We ran PET-MAD-S 1.6 (machine-learned potential) on CaInLiS₃ (C2/m) and found that its heat of formation is -1.5 eV per atom.
When TiIr₅P (P4/mmm) is calculated with TPSS (remark: doubtful: it includes the strain energy of another functional's geometry), the heat of formation is -0.6 eV per atom.
We ran SG4 on Sc₂HfN (Immm) and found that its heat of formation is -1.0 eV per atom.
When SnAs₃ (Pmm2) is calculated with MACE-MPA-0 (machine-learned potential) (remark: doubtful: it relaxed to a cell whose proportions differ from the given one's by over 8%), the heat of formation is 0.0 eV per atom.